Computed values

crystal & space group & case & theory & result \\
\hline
monoclinic C$_6$Te$_2$F$_{12}$ & P2$_1$/c & - & DFT-r2SCAN & net spin moment 0.00 μB per atom \\
γ-BaAlF$_5$ & - & - & DFT-HSE06 & computed smallest valence-to-conduction band separation at the same k-point 9.94 eV \\
Hf3ZrO & P-1 & - & DFT-r2SCAN & elastic shear modulus 75 GPa; tensile modulus 191 GPa \\
trigonal Sb$_4$AsTe$_7$ & P$\bar{3}$m1 & - & r²SCAN, from the optical spectrum & Drude plasma frequency 2.51 eV \\
tetragonal MgCdS$_2$ & P$\bar{4}$m2 & (112) surface & DFT-r2SCAN & VBM depth below vacuum 6.51 eV \\
hexagonal TiNb$_3$B$_8$ & P6/mmm & - & DFT-r2SCAN & atomic volume 9.1 Å3/atom \\
SnSbTe3 & R3m & - & r²SCAN+rVV10 & elastic shear modulus 10 GPa; tensile modulus 26 GPa \\
tetragonal Mg$_2$HgCdS$_4$ & I$\bar{4}$2m & temperature: 300, mass of: Cd, mass: 200.6 & Boltzmann equation in r²SCAN+rVV10, with Cd's mass set to 200.6 & coherence fraction κ$_C$/(κ$_P$ + κ$_C$) at 300 K from r2SCAN BTE calculations with one element's mass modified 3.70 %; 4-phonon to total scattering rate ratio τ$_{4ph}$⁻¹/τ$_{tot}$⁻¹ for heat-carrying modes with one element's mass rescaled (phonon BTE, r2SCAN, 300 K) 26.0 %; κ-weighted median phonon MFP at 300 K with mass substitution on one element (Boltzmann transport, r2SCAN meta-GGA) 15.6 nm; a-axis lattice thermal conductivity κ$_{lat}$ at 300 K with mass substitution on one element (r2SCAN, phonon BTE) 4.59 W/m·K; b-axis lattice thermal conductivity at 300 K (BTE, r2SCAN) with the atomic mass of one element changed 4.59 W/m·K; c-axis lattice thermal conductivity at 300 K from the Boltzmann transport equation in r2SCAN with the atomic mass of one element altered 2.07 W/m·K \\